Computed values

Mo4S3Te5, arsenic dopant on a tellurium site (As(Te)) (site 2 of 5) in a sheet, 20% As-doped; DFT-PBEsol (remark: doubtful); E_vac − EF 5.00 eV
L12 TiZn3, (111) surface plane, 4.5 Å thin film; DFT-PBEsol (remark: doubtful); density of electronic states g(E) within roughly 0.2 eV on either side of the Fermi level 0.654 states/eV per atom
Li2GaAlO4 (C2221); DFT-PBE; a 7.459 Å; b 7.529 Å; cell length c 6.362 Å
Ga4Se3S (P3m1), neutral Ga vacancy (site 1 of 4), 32-atom cell; PBE+D3(BJ); average nearest-neighbor outward relaxation at the defect site -0.619 Å; maximum atomic displacement in the host lattice 1.185 Å
hexagonal Au2Ba (No. 191), (11-20) surface plane, 4.8 Å thin film; DFT-PBE (remark: doubtful: it includes the strain energy of another functional's geometry); surface energy σ 0.60 J/m^2
cubic GdZn (No. 221); DFT-PBEsol; a 3.537 Å; density 8.355 g/cm3; mean nearest-neighbour distance 3.063 Å; minimum nearest-neighbour distance 3.063 Å; vs observed: a = 3.609 Å (CsCl type, 298 K), density 7.923 g/cm³ (CsCl type, powder, 302 K, X-ray diffraction)
Ga2AlAs3 (Imm2), Si substituting for Ga, 1 in 10; DFT-PBEsol; a 4.012 Å; b 12.09 Å; cell length c 5.684 Å; average distance from the dopant site to its 4 nearest neighbors 2.405 Å; change in average atomic volume -0.115 %
CsRbMnF6 (F-43m), Sb substituting for Mn, 1 in 4; DFT-PBEsol; computed widest gap in the density of states around EF 2.267 eV; computed highest occupied to lowest unoccupied eigenvalue gap 0.000 eV